Task: estimate the r2SCAN+rVV10 result for the etch step (*Si)SiCl3 → *SiCl + SiCl2(g) (SiCl2 leaving; once the site has reacted with 2 HCl) on Si(111) capped by a monolayer of H, one on each topmost Si (1.15 nm² supercell).
Answer: length of the new Si-Cl bond in the product 2.14 Å